First-principles data

bare W(110), surface W atom (bonded to H and 10 W, and to Si of the adsorbate; level with the adsorbate-free surface's top heavy atom) beside reacted SiH2Cl2 (split into SiH2 (on W) and 2 × Cl (on W)), coverage 0.88 per nm² by r²SCAN on r²SCAN+rVV10 geometries (remark: other products may be lower) -> ground-state Bader charge of W 0.12 e, Bader charge on core-ionised W, counting the hole's positive charge -0.53 e
bare, unpassivated (0001) surface of the α polymorph of Al2O3, W atom (bonded to 4 N, and to 2 O of the surface) of intact adsorbed W(NtBu)2(NMe2)2, surface coverage 0.73 nm⁻² by r²SCAN on r²SCAN+rVV10 geometries (remark: less sure, as electrons probably drifted into a level that the hole pulls down) -> Bader charge on core-ionised W, counting the hole's positive charge 2.19 e, extra electrons in the adsorbate's Bader volumes with the core hole relative to the ground state (overestimate of charge transfer) 0.31